Calculated properties

Hf9Ni11 [I4/m], r2SCAN structure by PBEsol + Boltzmann transport with a constant relaxation time (remark: the same calculation in r2SCAN missed its lab check on Hall coefficients for a constant mean free path) => ordinary R_H (B ∥ a, B → 0, 295 K) 2.15 ×10⁻¹⁰ m³/C, R_H (ordinary, B → 0, B ∥ c, T = 295 K, negative if electron-like) 7.33 ×10⁻¹⁰ m³/C, 295 K ordinary Hall coeff. (low field, avg. over directions, − for electrons, + for holes) 3.88 ×10⁻¹⁰ m³/C
Zn₁₁Y₃ [Immm], structure optimized with r2SCAN, axes chosen so that c > b > a by r2SCAN + spin-orbit coupling + Boltzmann transport with a constant relaxation time (remark: the same calculation in r2SCAN missed its lab check on Hall coefficients for a constant mean free path; a component's sign depends on the scattering that is assumed) => ordinary R_H (B ∥ a, B → 0, 295 K) 1.29 ×10⁻¹⁰ m³/C, low-field ordinary Hall constant at 295 K for a field applied along the b direction (positive if hole-like) -0.257 ×10⁻¹⁰ m³/C, R_H (ordinary, B → 0, B ∥ c, T = 295 K, negative if electron-like) 1.78 ×10⁻¹⁰ m³/C, 295 K ordinary Hall coeff. (low field, avg. over directions, − for electrons, + for holes) 0.939 ×10⁻¹⁰ m³/C
Re₃B [Cmcm], relaxed using the r2SCAN functional, a the shortest axis and b the longest by r2SCAN + Boltzmann transport with a constant relaxation time (remark: this method missed its lab check on Hall coefficients for a constant mean free path; so anisotropic that a polycrystal's value can lie far from the mean) => ordinary R_H (B ∥ a, B → 0, 295 K) -1.63 ×10⁻¹⁰ m³/C, low-field ordinary Hall constant at 295 K for a field applied along the b direction (positive if hole-like) -0.754 ×10⁻¹⁰ m³/C, R_H (ordinary, B → 0, B ∥ c, T = 295 K, negative if electron-like) -0.808 ×10⁻¹⁰ m³/C, 295 K ordinary Hall coeff. (low field, avg. over directions, − for electrons, + for holes) -1.06 ×10⁻¹⁰ m³/C
CsCl-type AuLu, crystal structure from r2SCAN by HSE06 + Boltzmann transport with a constant mean free path (remark: the same calculation in r2SCAN missed its lab check) => weak-field ordinary Hall coefficient at 295 K 0.710 ×10⁻¹⁰ m³/C
L10 PdZn [P4/mmm], r2SCAN structure by HSE06 + Boltzmann transport with a constant mean free path (remark: the same calculation in r2SCAN missed its lab check; the mean Hall coefficient's sign depends on the scattering that is assumed; so anisotropic that a polycrystal's value can lie far from the mean) => ordinary R_H (B ∥ a, B → 0, 295 K) -0.400 ×10⁻¹⁰ m³/C, R_H (ordinary, B → 0, B ∥ c, T = 295 K, negative if electron-like) 1.01 ×10⁻¹⁰ m³/C, 295 K ordinary Hall coeff. (low field, avg. over directions, − for electrons, + for holes) 0.071 ×10⁻¹⁰ m³/C
Ga₅Zr₃ [Cmcm], crystal structure from r2SCAN, cell edges b, a, c in order of increasing length by LAK + Boltzmann transport with a constant mean free path (remark: the same calculation in r2SCAN missed its lab check) => ordinary R_H (B ∥ a, B → 0, 295 K) 8.97 ×10⁻¹⁰ m³/C, low-field ordinary Hall constant at 295 K for a field applied along the b direction (positive if hole-like) 4.92 ×10⁻¹⁰ m³/C, R_H (ordinary, B → 0, B ∥ c, T = 295 K, negative if electron-like) 4.87 ×10⁻¹⁰ m³/C, 295 K ordinary Hall coeff. (low field, avg. over directions, − for electrons, + for holes) 6.25 ×10⁻¹⁰ m³/C
RhLaAs [I4₁md], crystal structure from r2SCAN by PBEsol + Boltzmann transport with a constant mean free path (remark: the same calculation in r2SCAN missed its lab check; a component's sign depends on the scattering that is assumed) => ordinary R_H (B ∥ a, B → 0, 295 K) 4.04 ×10⁻¹⁰ m³/C, R_H (ordinary, B → 0, B ∥ c, T = 295 K, negative if electron-like) 0.291 ×10⁻¹⁰ m³/C, 295 K ordinary Hall coeff. (low field, avg. over directions, − for electrons, + for holes) 2.79 ×10⁻¹⁰ m³/C
PtYSi [Pnma], crystal structure from r2SCAN, cell edges b, a, c in order of increasing length by r2SCAN + spin-orbit coupling + Boltzmann transport with a constant relaxation time (remark: the same calculation in r2SCAN missed its lab check on Hall coefficients for a constant mean free path; a component's sign depends on the scattering that is assumed; so anisotropic that a polycrystal's value can lie far from the mean) => ordinary R_H (B ∥ a, B → 0, 295 K) 6.66 ×10⁻¹⁰ m³/C, low-field ordinary Hall constant at 295 K for a field applied along the b direction (positive if hole-like) -0.801 ×10⁻¹⁰ m³/C, R_H (ordinary, B → 0, B ∥ c, T = 295 K, negative if electron-like) 4.18 ×10⁻¹⁰ m³/C, 295 K ordinary Hall coeff. (low field, avg. over directions, − for electrons, + for holes) 3.35 ×10⁻¹⁰ m³/C